[PET-OMAD-S (machine-learned potential)] Ge2Bi2Te5 (Cm, #8) (remark: without LO-TO splitting): highest Γ-point phonon frequency = 160 1/cm
[PBEsol+D3(BJ)] GaAs: electron effective mass = 0.02 m₀ [measured: electron mass = 0.067 m_e (bulk)]
[GGA-PBE] AuScTe2 (R3m, #160): average volume per atom = 34 Å³/atom
[LDA] PtPd2NiSi4 (Pm, #6), +2% biaxial strain in the (001) plane: average volume per atom = 14 Å³/atom
[GGA-PBEsol] D022 ZrAl3 (I4/mmm, #139): density of electronic states g(E) within roughly 0.2 eV on either side of the Fermi level = 0.342 states/eV per atom, average electron speed at the Fermi level = 5.932 10⁵ m/s
[GGA-PBEsol] BiFeO3 (R3m, #160): lattice parameter along the a axis = 5.438 angstrom, c lattice constant = 6.898 angstrom, mass per unit volume = 8.823 g cm⁻³, mean nearest-neighbour (NN) spacing = 1.989 angstrom [measured: BiFeO3 (rhombohedral R3c): density = 8.33 g/cm³ (powder, X-ray density, XRD Rietveld)]
[GGA-PBEsol] ordered CdSe0.2Te0.8 (I4/mmm, #139), at 3 GPa: density of electronic states g(E) within roughly 0.2 eV on either side of the Fermi level = 0.409 states/eV per atom
[GGA-PBE] NaNiS2 (C2/c, #15): density of electronic states g(E) within roughly 0.2 eV on either side of the Fermi level = 0.608 states/eV per atom
[GGA-PBE] ordered Mg0.5Cd0.25Zn0.25O (Pm, #6): transverse sound velocity vt of the polycrystalline aggregate = 2.852 km/s, Debye temperature ΘD from the average sound velocity = 402.5 K
[PBE+D3(BJ)] BiVTe4 (P-6m2, #187): density of electronic states g(E) within roughly 0.2 eV on either side of the Fermi level = 0.582 states/eV per atom, spin polarization around the Fermi energy = -25.29 %, maximum local spin moment = 0.878 μ_B
[PET-MAD-S 1.6+D3(BJ) (machine-learned potential)] In2SeS (P-6m2): elastic tensor component C44 = 9.87 GPa
[GGA-PBE] ordered In0.5Sc0.25Al0.25N (Cm, #8): calculated minimum direct band gap = 1.140 eV